First-principles data

Task: estimate the DFT (PBE) result for V_O (q = 0) (5-fold site) in SRO (Cmcm) (supercell of 30 atoms).
Answer: density of states within about 0.4 eV of the Fermi energy 0.676 states/eV per atom